Relaxed structures from a DFT study of Co on Si's site at the perfect 60° dislocation in Si (Fd-3m)

They can include metastable forms and reference structures, such as a clean host or a free molecule. Learned potentials proposed many of the starting structures, and made any amorphous part.

The defect in the dipole's cell (CoSi575, net moment 1 μB), relaxed in r2SCAN:
576
Lattice="18.2425 -18.9558 -1.0481 21.6862 18.9558 0.6063 0 0 15.3992" pbc="T T T"
Si 23.919 -0.372 -0.213
Si 26.096 0.503 -0.197
Si 17.63 -2.76 -0.063
Si 19.818 -16.203 0.011
Si 22.104 -15.401 0.022
Si 20.061 -6.71 0.047
Si 22.274 -5.905 0.046
Si 15.48 -3.597 0.006
Si 22.126 -3.536 -0.04
Si 24.343 -2.713 -0.023
Si 15.476 -15.43 0.068
Si 15.637 -13.079 0.134
Si 22.275 -13.03 0.07
Si 24.549 -12.263 0.11
Si 17.844 -12.247 0.088
Si 17.895 -9.886 0.105
Si 24.6 -9.864 0.106
Si 20.108 -9.076 0.08
Si 13.501 -6.834 0.145
Si 26.855 -6.624 0.116
Si 15.643 -5.95 0.086
Si 29.113 -3.251 0.132
Si 11.297 -3.183 0.142
Si 13.541 -9.152 0.175
Si 26.854 -9.057 0.163
Si 29.101 -5.721 0.18
Si 11.343 -9.886 0.342
Si 10.891 -0.934 0.33
Si 31.541 -2.6 0.375
Si 9.129 -6.152 0.478
Si 38.781 -0.424 0.516
Si 32.186 -0.272 0.458
Si 34.48 0.411 0.522
Si 6.914 -6.798 0.597
Si 9.143 -3.865 0.585
Si 34.942 2.738 0.731
Si 4.989 -2.751 0.754
Si 30.798 3.86 0.909
Si 33.029 6.764 0.885
Si 5.43 -0.414 0.969
Si 7.706 0.308 1.038
Si 1.136 0.409 0.975
Si 30.811 6.139 1.016
Si 8.397 2.619 1.133
Si 28.603 9.848 1.128
Si 28.7 3.002 1.244
Si 29.212 0.712 1.287
Si 10.84 3.291 1.34
Si 10.84 5.747 1.294
Si 26.48 6.724 1.264
Si 13.087 9.067 1.314
Si 26.422 9.066 1.266
Si 24.306 13.056 1.342
Si 17.675 5.914 1.428
Si 24.301 5.94 1.381
Si 13.093 6.639 1.357
Si 19.888 6.71 1.423
Si 19.837 9.074 1.396
Si 15.342 9.869 1.373
Si 22.049 9.875 1.369
Si 22.096 12.235 1.393
Si 15.388 12.265 1.375
Si 17.663 13.025 1.414
Si 24.457 15.41 1.417
Si 15.62 2.726 1.491
Si 22.301 2.747 1.531
Si 17.828 3.548 1.508
Si 24.44 3.598 1.481
Si 17.825 15.394 1.467
Si 20.112 16.188 1.478
Si 13.976 -0.458 1.672
Si 20.569 -0.407 1.707
Si 16.115 0.389 1.659
Si 22.758 0.412 1.702
Si 27.219 -0.3 1.805
Si 18.752 -15.402 1.948
Si 18.765 -3.562 1.876
Si 25.551 -3.497 1.94
Si 14.377 -2.809 1.925
Si 20.951 -2.754 1.863
Si 16.513 -16.238 1.972
Si 18.929 -13.04 2.002
Si 21.168 -12.237 1.996
Si 21.222 -9.868 2.005
Si 16.802 -9.094 2.036
Si 23.459 -9.076 2.021
Si 16.745 -6.741 2.01
Si 23.425 -6.695 1.983
Si 18.929 -5.923 1.965
Si 25.659 -5.879 2.02
Si 12.365 -3.909 2.046
Si 27.791 -2.618 2.008
Si 14.586 -12.258 2.07
Si 14.618 -9.922 2.095
Si 27.976 -9.911 2.108
Si 30.23 -6.601 2.132
Si 12.436 -6.192 2.122
Si 32.521 -5.87 2.25
Si 10.237 -9.169 2.304
Si 32.644 -3.483 2.293
Si 10.231 -6.868 2.365
Si 34.987 -2.757 2.357
Si 35.483 -0.425 2.444
Si 31.285 0.693 2.393
Si 5.867 -5.973 2.544
Si 8.124 -2.957 2.546
Si 37.756 0.38 2.461
Si 5.937 -3.645 2.646
Si 33.973 3.621 2.682
Si 10.843 -0.899 2.776
Si 31.77 2.955 2.774
Si 34.069 5.949 2.78
Si 2.181 -0.402 2.901
Si 4.471 0.404 2.937
Si 8.564 -0.673 2.959
Si 4.949 2.742 2.995
Si 29.716 6.829 2.979
Si 29.696 9.129 3.036
Si 7.296 3.467 3.059
Si 7.42 5.86 3.092
Si 27.574 5.974 3.187
Si 9.708 6.606 3.195
Si 11.963 9.916 3.218
Si 25.327 9.894 3.189
Si 25.354 12.23 3.241
Si 12.147 2.625 3.32
Si 27.661 3.629 3.279
Si 14.284 5.88 3.303
Si 16.519 6.695 3.34
Si 23.195 6.731 3.306
Si 16.481 9.076 3.307
Si 23.14 9.082 3.286
Si 18.72 9.862 3.321
Si 18.772 12.231 3.335
Si 21.013 13.029 3.328
Si 25.548 2.782 3.406
Si 14.393 3.496 3.38
Si 21.169 3.558 3.436
Si 21.011 5.917 3.35
Si 21.186 15.39 3.391
Si 23.431 16.214 3.37
Si 12.689 0.305 3.5
Si 18.989 2.75 3.455
Si 17.233 -0.421 3.621
Si 19.401 0.404 3.607
Si 23.92 -0.398 3.675
Si 26.081 0.477 3.703
Si 15.493 -3.6 3.85
Si 22.111 -3.554 3.812
Si 17.64 -2.764 3.792
Si 24.326 -2.743 3.833
Si 19.818 -16.202 3.862
Si 15.471 -15.432 3.91
Si 22.1 -15.396 3.872
Si 22.271 -13.029 3.92
Si 17.845 -12.252 3.938
Si 20.104 -9.084 3.929
Si 20.053 -6.719 3.895
Si 15.645 -5.955 3.94
Si 22.265 -5.921 3.895
Si 11.221 -3.001 3.856
Si 15.636 -13.078 3.976
Si 24.544 -12.264 3.958
Si 17.892 -9.891 3.955
Si 24.594 -9.871 3.955
Si 26.85 -9.071 4.015
Si 13.516 -6.872 4.048
Si 26.842 -6.646 3.97
Si 29.095 -5.76 4.036
Si 29.087 -3.312 3.991
Si 13.548 -9.182 4.053
Si 11.342 -9.905 4.196
Si 31.517 -2.65 4.212
Si 9.137 -6.101 4.317
Si 32.122 -0.33 4.306
Si 6.922 -6.759 4.442
Si 9.136 -3.802 4.41
Si 38.793 -0.431 4.375
Si 34.437 0.404 4.366
Si 5.012 -2.754 4.619
Si 34.93 2.735 4.575
Si 33.021 6.743 4.738
Si 1.124 0.412 4.822
Si 30.804 3.785 4.773
Si 5.524 -0.426 4.861
Si 30.807 6.082 4.861
Si 7.872 0.287 4.976
Si 8.428 2.625 4.994
Si 28.6 9.889 4.979
Si 10.846 5.752 5.148
Si 26.441 6.817 5.08
Si 26.405 9.135 5.097
Si 10.854 3.299 5.199
Si 24.299 5.94 5.223
Si 13.097 6.642 5.208
Si 13.088 9.069 5.164
Si 19.836 9.075 5.247
Si 15.345 9.865 5.226
Si 22.049 9.881 5.218
Si 22.097 12.24 5.244
Si 15.392 12.257 5.229
Si 24.314 13.046 5.194
Si 15.608 2.727 5.338
Si 28.719 2.951 5.267
Si 24.444 3.587 5.316
Si 17.672 5.913 5.278
Si 19.886 6.71 5.272
Si 17.666 13.018 5.266
Si 17.833 15.384 5.321
Si 24.472 15.405 5.277
Si 20.115 16.183 5.329
Si 22.298 2.751 5.369
Si 17.821 3.544 5.358
Si 13.848 -0.502 5.494
Si 16.016 0.379 5.49
Si 22.709 0.409 5.539
Si 20.548 -0.414 5.551
Si 18.763 -3.571 5.731
Si 20.945 -2.76 5.716
Si 27.245 -0.326 5.685
Si 16.51 -16.236 5.82
Si 18.751 -15.406 5.8
Si 21.166 -12.241 5.85
Si 23.417 -6.704 5.836
Si 18.932 -5.929 5.817
Si 12.294 -3.738 5.809
Si 25.539 -3.508 5.795
Si 14.381 -2.811 5.762
Si 18.927 -13.044 5.855
Si 14.598 -12.276 5.925
Si 21.218 -9.872 5.857
Si 16.804 -9.096 5.887
Si 23.456 -9.084 5.873
Si 16.749 -6.741 5.862
Si 12.39 -6.064 5.938
Si 25.651 -5.89 5.875
Si 27.786 -2.642 5.863
Si 14.632 -9.95 5.956
Si 27.974 -9.914 5.961
Si 30.23 -6.612 5.99
Si 10.243 -9.146 6.143
Si 32.52 -5.875 6.101
Si 32.641 -3.488 6.145
Si 10.224 -6.844 6.204
Si 34.986 -2.76 6.203
Si 35.471 -0.426 6.289
Si 37.752 0.382 6.308
Si 31.375 0.65 6.281
Si 5.882 -5.961 6.404
Si 8.186 -2.954 6.42
Si 29.094 0.876 6.395
Si 5.981 -3.631 6.511
Si 34 3.624 6.542
Si 31.812 2.939 6.641
Si 34.078 5.95 6.632
Si 2.15 -0.401 6.74
Si 4.425 0.412 6.752
Si 4.944 2.744 6.839
Si 29.71 6.847 6.806
Si 8.767 -0.728 6.916
Si 7.294 3.478 6.902
Si 7.416 5.867 6.938
Si 29.704 9.147 6.87
Si 27.506 6.162 7.02
Si 9.706 6.607 7.045
Si 27.568 3.881 7.063
Si 23.196 6.735 7.15
Si 23.142 9.086 7.133
Si 11.963 9.91 7.072
Si 25.332 9.894 7.058
Si 25.366 12.234 7.101
Si 12.15 2.594 7.179
Si 25.554 2.793 7.238
Si 14.391 3.486 7.234
Si 14.282 5.874 7.156
Si 21.012 5.917 7.2
Si 16.517 6.692 7.193
Si 16.479 9.074 7.161
Si 18.719 9.861 7.174
Si 18.768 12.23 7.192
Si 21.009 13.027 7.182
Si 21.176 15.388 7.246
Si 23.416 16.212 7.215
Si 18.989 2.749 7.301
Si 21.171 3.557 7.281
Si 17.219 -0.418 7.442
Si 12.755 0.279 7.424
Si 19.394 0.402 7.447
Si 23.818 -0.401 7.506
Si 25.955 0.444 7.501
Si 17.629 -2.76 7.637
Si 19.813 -16.207 7.718
Si 22.101 -15.405 7.727
Si 20.05 -6.722 7.75
Si 22.261 -5.923 7.748
Si 15.48 -3.597 7.706
Si 22.106 -3.558 7.663
Si 24.313 -2.736 7.682
Si 15.482 -15.436 7.77
Si 15.638 -13.085 7.836
Si 22.271 -13.035 7.773
Si 17.843 -12.252 7.79
Si 24.546 -12.27 7.812
Si 17.891 -9.892 7.807
Si 24.594 -9.874 7.809
Si 20.102 -9.085 7.782
Si 13.503 -6.833 7.844
Si 26.843 -6.645 7.822
Si 15.644 -5.95 7.786
Si 29.092 -3.301 7.845
Si 11.3 -3.179 7.842
Si 13.543 -9.151 7.874
Si 26.85 -9.071 7.867
Si 29.095 -5.754 7.89
Si 11.344 -9.881 8.039
Si 10.893 -0.93 8.029
Si 31.531 -2.639 8.065
Si 9.13 -6.145 8.179
Si 38.761 -0.423 8.249
Si 32.207 -0.333 8.208
Si 34.483 0.393 8.246
Si 6.915 -6.787 8.299
Si 9.145 -3.859 8.286
Si 34.951 2.726 8.43
Si 4.989 -2.752 8.456
Si 30.793 3.845 8.593
Si 33.029 6.77 8.577
Si 5.43 -0.415 8.67
Si 7.706 0.307 8.738
Si 1.124 0.406 8.691
Si 30.815 6.129 8.691
Si 29.036 0.926 8.841
Si 8.397 2.619 8.833
Si 28.598 9.863 8.832
Si 28.627 3.175 8.972
Si 10.84 3.291 9.041
Si 10.84 5.747 8.995
Si 26.432 6.816 8.993
Si 13.087 9.066 9.017
Si 26.399 9.131 8.985
Si 24.308 13.049 9.044
Si 24.437 3.596 9.145
Si 17.677 5.915 9.128
Si 24.288 5.944 9.074
Si 13.094 6.638 9.059
Si 19.89 6.71 9.122
Si 19.838 9.074 9.097
Si 15.343 9.869 9.08
Si 22.051 9.875 9.069
Si 22.097 12.234 9.094
Si 15.387 12.266 9.088
Si 17.663 13.026 9.122
Si 24.459 15.405 9.118
Si 15.62 2.727 9.191
Si 22.295 2.751 9.22
Si 17.828 3.549 9.208
Si 17.821 15.396 9.184
Si 20.108 16.188 9.187
Si 13.978 -0.457 9.374
Si 20.538 -0.41 9.419
Si 27.174 -0.28 9.447
Si 16.117 0.39 9.362
Si 22.711 0.413 9.418
Si 18.76 -3.566 9.579
Si 25.547 -3.487 9.639
Si 14.378 -2.809 9.626
Si 20.944 -2.756 9.567
Si 16.501 -16.241 9.685
Si 18.744 -15.404 9.654
Si 18.925 -13.042 9.706
Si 21.165 -12.238 9.699
Si 21.221 -9.869 9.707
Si 16.797 -9.098 9.737
Si 23.458 -9.076 9.723
Si 16.741 -6.745 9.712
Si 23.423 -6.694 9.685
Si 18.926 -5.926 9.667
Si 25.656 -5.873 9.722
Si 12.366 -3.908 9.746
Si 27.785 -2.593 9.701
Si 14.578 -12.264 9.768
Si 14.613 -9.928 9.795
Si 27.974 -9.913 9.813
Si 30.228 -6.608 9.843
Si 12.437 -6.191 9.822
Si 10.239 -9.166 10.002
Si 32.513 -5.86 9.962
Si 32.619 -3.466 10.017
Si 31.123 0.701 10.022
Si 10.232 -6.866 10.065
Si 34.964 -2.749 10.068
Si 5.867 -5.971 10.249
Si 8.125 -2.956 10.247
Si 35.402 -0.409 10.214
Si 37.706 0.384 10.194
Si 5.938 -3.643 10.348
Si 31.766 2.922 10.443
Si 33.964 3.608 10.368
Si 10.845 -0.899 10.475
Si 34.06 5.937 10.47
Si 2.186 -0.406 10.605
Si 4.474 0.402 10.64
Si 8.566 -0.673 10.659
Si 4.95 2.741 10.697
Si 29.718 6.828 10.66
Si 29.7 9.129 10.728
Si 7.297 3.466 10.761
Si 7.419 5.859 10.794
Si 27.546 6.065 10.897
Si 9.708 6.604 10.898
Si 11.963 9.911 10.923
Si 25.319 9.91 10.92
Si 12.148 2.625 11.021
Si 27.615 3.745 10.983
Si 14.285 5.879 11.004
Si 16.52 6.694 11.042
Si 23.193 6.727 11.008
Si 16.482 9.075 11.011
Si 23.138 9.08 10.988
Si 18.722 9.86 11.023
Si 18.773 12.229 11.039
Si 25.351 12.241 10.957
Si 21.015 13.027 11.031
Si 25.531 2.813 11.076
Si 14.395 3.495 11.081
Si 21.17 3.559 11.132
Si 21.008 5.918 11.054
Si 21.187 15.387 11.095
Si 23.433 16.21 11.073
Si 12.69 0.305 11.201
Si 18.989 2.749 11.154
Si 17.228 -0.423 11.33
Si 19.394 0.403 11.322
Si 23.926 -0.372 11.364
Si 26.086 0.52 11.367
Si 22.12 -3.541 11.513
Si 17.636 -2.767 11.494
Si 24.334 -2.713 11.532
Si 19.818 -16.2 11.563
Si 15.443 -15.436 11.615
Si 22.1 -15.394 11.573
Si 22.272 -13.026 11.621
Si 17.836 -12.254 11.639
Si 20.104 -9.08 11.63
Si 20.057 -6.714 11.597
Si 15.639 -5.962 11.641
Si 22.271 -5.909 11.596
Si 15.489 -3.605 11.551
Si 11.221 -3.001 11.556
Si 15.623 -13.081 11.678
Si 24.545 -12.261 11.659
Si 17.891 -9.891 11.656
Si 24.596 -9.865 11.657
Si 26.849 -9.063 11.717
Si 13.509 -6.883 11.748
Si 26.844 -6.634 11.67
Si 29.087 -5.747 11.736
Si 29.081 -3.295 11.685
Si 13.536 -9.196 11.753
Si 11.328 -9.93 11.892
Si 31.467 -2.597 11.922
Si 9.138 -6.103 12.017
Si 6.925 -6.765 12.142
Si 9.136 -3.803 12.111
Si 38.791 -0.43 12.077
Si 31.806 -0.218 12.109
Si 34.253 0.432 12.115
Si 5.014 -2.754 12.321
Si 34.891 2.734 12.284
Si 30.785 3.722 12.44
Si 33.002 6.711 12.429
Si 1.124 0.413 12.521
Si 30.785 6.033 12.534
Si 5.532 -0.427 12.56
Si 7.878 0.286 12.676
Si 8.431 2.625 12.694
Si 28.605 9.881 12.678
Si 28.713 2.756 12.777
Si 10.847 5.751 12.849
Si 26.448 6.813 12.82
Si 26.408 9.134 12.825
Si 10.855 3.299 12.899
Si 24.3 5.941 12.929
Si 13.097 6.641 12.909
Si 13.088 9.068 12.866
Si 19.837 9.072 12.949
Si 15.344 9.867 12.927
Si 22.05 9.876 12.921
Si 22.099 12.235 12.946
Si 15.39 12.262 12.933
Si 24.313 13.05 12.907
Si 15.609 2.725 13.039
Si 24.442 3.589 13.009
Si 17.673 5.909 12.98
Si 19.886 6.707 12.976
Si 17.665 13.021 12.967
Si 17.826 15.387 13.023
Si 24.474 15.407 12.982
Si 20.111 16.184 13.028
Si 22.297 2.757 13.069
Si 17.824 3.541 13.059
Si 13.844 -0.505 13.196
Si 16.011 0.376 13.195
Si 22.738 0.421 13.243
Si 20.569 -0.407 13.26
Si 27.426 -0.055 13.307
Si 18.767 -3.568 13.432
Si 20.95 -2.754 13.416
Si 16.501 -16.232 13.516
Si 18.747 -15.4 13.496
Si 21.171 -12.229 13.548
Si 23.446 -6.662 13.534
Si 18.933 -5.926 13.517
Si 12.291 -3.744 13.509
Si 25.598 -3.406 13.485
Si 14.378 -2.814 13.463
Si 27.86 -2.463 13.54
Si 18.929 -13.037 13.553
Si 14.581 -12.282 13.626
Si 21.23 -9.855 13.556
Si 16.799 -9.098 13.587
Si 23.472 -9.054 13.572
Si 16.749 -6.742 13.562
Si 12.386 -6.07 13.637
Si 25.687 -5.82 13.571
Si 14.626 -9.955 13.655
Si 27.976 -9.908 13.659
Si 30.229 -6.599 13.686
Si 10.24 -9.162 13.841
Si 32.516 -5.853 13.797
Si 32.624 -3.457 13.838
Si 10.221 -6.856 13.902
Si 34.975 -2.746 13.898
Si 35.435 -0.406 13.961
Si 37.733 0.387 13.992
Si 5.884 -5.966 14.104
Si 8.186 -2.955 14.12
Si 5.982 -3.634 14.211
Si 30.905 0.748 14.173
Si 33.956 3.61 14.248
Si 34.058 5.936 14.333
Si 2.162 -0.4 14.431
Si 4.433 0.414 14.447
Si 31.752 2.939 14.363
Co 28.698 1.331 14.517
Si 4.948 2.747 14.537
Si 29.738 6.819 14.496
Si 8.766 -0.73 14.617
Si 7.297 3.481 14.6
Si 7.419 5.869 14.637
Si 29.703 9.125 14.565
Si 27.627 3.687 14.718
Si 27.578 6.025 14.687
Si 9.708 6.611 14.744
Si 23.144 9.081 14.837
Si 11.963 9.918 14.77
Si 25.335 9.889 14.774
Si 25.368 12.231 14.811
Si 12.15 2.593 14.879
Si 14.39 3.485 14.934
Si 14.281 5.872 14.856
Si 21.014 5.915 14.905
Si 16.516 6.69 14.892
Si 23.2 6.729 14.857
Si 16.479 9.071 14.858
Si 18.718 9.859 14.873
Si 18.769 12.227 14.888
Si 21.009 13.025 14.88
Si 21.178 15.385 14.94
Si 23.417 16.216 14.914
Si 18.994 2.749 15.004
Si 25.528 2.816 14.962
Si 21.178 3.556 14.987
Si 17.224 -0.418 15.142
Si 12.751 0.277 15.124
Si 19.402 0.402 15.148
